luzonite-type In0.25Ga0.75P in P-43m, phosphorus-on-gallium antisite, in the growth that favours it most | r2SCAN with HSE06 band edges | formation energy with Fermi level in mid gap 1.96 eV
Ca3AsN in Pnma, self-trapped hole | r²SCAN (remark: no self-trapped carrier was found) | trapping energy 0.00 eV
Rb2SbB3O8 in P21/c, hydrogen at an interstitial site | r2SCAN with HSE06 band edges | zero phonon line (hole capture at charge -1) 3.35 eV | relaxation energy (hole capture at charge -1) 1.62 eV | mean phonon energy (hole capture at charge -1) 57 meV | classical barrier to nonradiative capture (hole capture at charge -1) 0.46 eV | emission peak if radiative (hole capture at charge -1) 1.73 eV | emission width at 300 K (hole capture at charge -1) 0.80 eV
GeO2(100) in Pna21, top layer O, then Ge, O and O | r²SCAN | filled surface states above valence top 0.96 eV | empty surface states below conduction bottom 0.39 eV | tensile surface stress averaged over directions 2.0 N/m
CuMg4O5(010) in C2/m, top layer CuMg4O5, then CuMg4O5 | r²SCAN | outer atoms move out from slab middle (O) 0.04 Å | outer atoms move out from slab middle (Mg) -0.02 Å | outer atoms move out from slab middle (Cu) 0.10 Å
Ti2Ag in I4/mmm, Mn at infinite dilution | r²SCAN (remark: it replaces Ag) | heat of solution at saturation 0.56 eV | change of volume -1.3 Å³ per solute atom | solute moment 3.9 μB
AgCu2NbSe4 in P-42m, fluorine replacing selenium | HSE06 | transition level above valence band (+1/0) 1.25 eV | transition level below conduction band (+1/0) 0.77 eV
Zr4Fe2N in Fd-3m, Ni at infinite dilution | r²SCAN (remark: it replaces Fe) | heat of solution at saturation -0.08 eV | change of volume -0.3 Å³ per solute atom | solute moment 0.2 μB
Hf4NiP(100) in P4/mcc, top layer P, then Hf and, on the other side, top layer Hf, then Hf and Ni | r²SCAN | mean surface energy 2.19 J/m² | mean tensile surface stress averaged over directions 0.5 N/m
Ca5Pd2 in C2/c, (110) surface, ending in Ca over Pd | r²SCAN | work function 2.8 eV
FeIn(AsO4)2(101) in I-4m2, top layer Fe, then 2 O, from the bulk band edges | r2SCAN+U | electron affinity 5.2 eV
SiGe, K migration by the interstitial mechanism, ordered zinc-blende, charge +1 | r²SCAN | migration barrier (in all three dimensions) 1.46 eV
type-II clathrate Ge in Fd-3m, interstitial H, in the growth that favours it most | r2SCAN with HSE06 band edges (remark: further charges may be stable) | formation energy with Fermi level in mid gap 1.66 eV
InGaZnO4 in P2/m, nitrogen replacing oxygen next to tungsten replacing indium, an ordered alloy | HSE06 | binding energy (positive if they attract) (Fermi level at the conduction band's bottom) 0.97 eV | binding energy (positive if they attract) (between neutral defects) 1.83 eV
Y4In2O(10-1) in P21/m, top layer O, then Y | r²SCAN | work function 3.5 eV
6H-BaRuO3(10-11) in P63/mmc, top layer BaO, then Ru and, on the other side, top layer Ba2O6, then Ru | r²SCAN | mean surface energy 1.02 J/m² | mean tensile surface stress averaged over directions 0.4 N/m
CuSnIrS4(103) in Imma, top layer 2 S, then Cu, SnIr2 and 2 S, from the bulk band edges | r²SCAN | electron affinity 4.3 eV
CoSbS in Pbca, S vacancy | r2SCAN with HSE06 band edges (remark: further charges may be stable) | transition level above valence band (0/-1) 0.60 eV | transition level below conduction band (0/-1) 0.40 eV
CaP4(100) in P21/c, top layer half a layer of Ca, then P, from the bulk band edges | HSE06 | ionization potential 3.6 eV
alpha-GaN, beryllium replacing gallium next to germanium replacing gallium | r²SCAN | lowest energy found relative to the nearest pair (charge 0, 4.5 Å apart) 0.14 eV
diamond (C), phosphorus substitutional next to a sulfur substitutional | HSE06 (remark: P_C–S_C(+3) may not be converged) | net spin moment (charge +3) 0 μB
orthorhombic PbO, lithium replacing lead | HSE06 (remark: further charges may be stable) | transition level above valence band (+1/0) 0.20 eV | transition level below conduction band (+1/0) 2.76 eV | transition level above valence band (0/-1) 0.39 eV | transition level below conduction band (0/-1) 2.56 eV
La3CoO6(110) in Cmc21, top layer O, then La, O and Co, from the bulk band edges | r2SCAN+U | ionization potential 4.5 eV
Mg3TeO6 in R-3, magnesium vacancy | r2SCAN with HSE06 band edges | zero phonon line (electron capture at charge -1) 2.63 eV | relaxation energy (electron capture at charge -1) 1.44 eV | mean phonon energy (electron capture at charge -1) 58 meV | lower bound on the Huang Rhys factor (electron capture at charge -1) 24.9 | classical barrier to nonradiative capture (electron capture at charge -1) 0.25 eV | emission peak if radiative (electron capture at charge -1) 1.19 eV
SrHfO3(100) in Pnma, top layer 2 O, then SrO | r²SCAN | outer atoms move out from slab middle (O) -0.34 Å
CaV2O6 in C2/m, chlorine replacing oxygen, site 4i at 0.09 0 0.73 | HSE06 | transition level above valence band (+1/0) 2.20 eV | transition level below conduction band (+1/0) 2.30 eV
h-BN in P63/mmc, vacancy of B next to interstitial H | r²SCAN (remark: v_B can rearrange into a lower defect) | binding energy (positive if they attract) (v_B(-1) + H_i(+1) → v_B–H_i(0)) 3.38 eV | binding energy (positive if they attract) (v_B(-1) + H_i(0) → v_B–H_i(-1)) 5.14 eV | binding energy (positive if they attract) (v_B(-1) + H_i(-1) → v_B–H_i(-2)) 3.94 eV
Ge3N4 in P31c, (11-20) surface, ending in Ge over 2 N and, on the other side, ending in GeN2 over N | r²SCAN | mean surface energy 2.41 J/m² | mean tensile surface stress averaged over directions 0.9 N/m
CoRu3 in P-6m2, dilute Ge solute | r²SCAN (remark: it replaces Co; with a chemical potential of 0.0 eV for the replaced atom) | heat of solution from its element -0.54 eV
ordered AlSb0.5As0.5 in I-42d, antimony self-interstitial, in the growth that favours it most | r2SCAN+rVV10 with HSE06 band edges (remark: further charges may be stable) | formation energy with Fermi level at valence band top (charge +3) 2.62 eV | formation energy with Fermi level at valence band top (charge +2) 2.90 eV | formation energy with Fermi level at valence band top (charge +1) 3.15 eV | formation energy with Fermi level at valence band top (charge 0) 4.14 eV | formation energy with Fermi level at valence band top (charge -1) 5.05 eV | formation energy with Fermi level at valence band top (charge -2) 7.46 eV
TiGe2O6 in C2/c, oxygen vacancy, site 8f at 0.14 0.23 0.24, in the growth that favours it most | r2SCAN with HSE06 band edges | formation energy with Fermi level in mid gap -0.07 eV
Ni3Si0.5Ga0.5 in Pm-3m, random substitutional alloy | r²SCAN | mean nearest neighbour distances (Ni–Si) 2.46 Å | mean nearest neighbour distances (Ni–Ga) 2.50 Å